Computed values

With HISS, we obtain for the (010) surface of SnZnGe2O6 (C2/c) (10.2 Å film) an electron affinity of 3.5 eV.

With r²SCAN+rVV10, we obtain for the NaCuC2(110) surface (P4/mmm) (7.9 Å film) an electron affinity of 3.7 eV.

Calculations on the orthorhombic AgAlO2(100) surface (10.7 Å film) with r2SCAN yield an electron affinity of 4.5 eV.

Calculations on the Mg3Zn3S5Se(010) surface (Cm) (11.8 Å film) with LDA yield an electron affinity of 3.8 eV.

Calculations on the Lu2S2Te(010) surface (Immm) (7.8 Å film) with SG4 yield an electron affinity of 3.4 eV.

Calculations on the (11-20) surface of HgZn3S3Te (P3m1) (4.0 Å film) with HSE06 yield an electron affinity of 3.2 eV.

With HSE12s, we obtain for the Mg2BN2Br(001) surface (C2/c) (12.2 Å film) an electron affinity of 2.4 eV.

With HSE06, we obtain for the HgZn2O3(010) surface (Fdd2) (15.3 Å film) an electron affinity of 4.9 eV.

With HISS, we obtain for a two-dimensional structure of Bi2Te3 (R3m) (3 layers) (remark: doubtful) an electron affinity of 4.5 eV. Experimentally, Bi2Te3 (R-3m) has an electron affinity of 5.2 eV.

Calculations on the CdZn2SSe2(100) surface (I-4m2) (10.0 Å film) with PBEsol yield an electron affinity of 4.1 eV.

With LDA, we obtain for the Cs2GeBr6(111) surface (Fm-3m) (12.3 Å film) an electron affinity of 5.1 eV.

With rVV10, we obtain for a two-dimensional structure of NpI3 (Cmcm) (2 layers) an electron affinity of 4.6 eV.

With PBEsol, we obtain for the (100) surface of Li2SrSnSe4 (I-42m) (3.5 Å film) an electron affinity of 4.0 eV.

Calculations on the GaAl3BAs5(11-20) surface (R3m) (3.9 Å film) with r²SCAN+D4 yield an electron affinity of 3.7 eV.

Calculations on the Sr3SSe2(010) surface (Immm) (6.1 Å film) with rSCAN yield an electron affinity of 1.9 eV.

With PBEsol, we obtain for the Ba2TbNbO6(100) surface (I4/m) (5.9 Å film) an electron affinity of 2.2 eV.

Calculations on the HgZn2Te3(11-20) surface (P3m1) (4.4 Å film) with r2SCAN yield an electron affinity of 3.4 eV.

With LDA, we obtain for the CsRbLa2O4(11-20) surface (P-6m2) (9.3 Å film) an electron affinity of 1.2 eV.

Calculations on a (010) surface slab of Ba3IrO6 (about 12 Å thick (on the ordered crystal's own axes), with S for the outermost O) with HSE06 (remark: doubtful) yield an electron affinity of 4.3 eV.

Calculations on the ZnSb2(100) surface (P4_32_12) (8.9 Å film) with r²SCAN+D3(BJ) yield an electron affinity of 4.0 eV.

Calculations on the BaFeO6I(11-20) surface (P312) (7.9 Å film) with PBEsol (remark: not the ground state) yield an electron affinity of 5.4 eV.

Calculations on the (10-11) surface of BaV2F6 (P-31m) (14.3 Å film) with PBEsol (remark: not the ground state) yield an electron affinity of 2.0 eV.

With HSE06, we obtain for the (010) surface of InAl3AsSb3 (Cm) (4.3 Å film) an electron affinity of 3.5 eV.

With r2SCAN, we obtain for the (110) surface of Co2P2O7 (C2/m) (10.0 Å film) an electron affinity of 4.7 eV.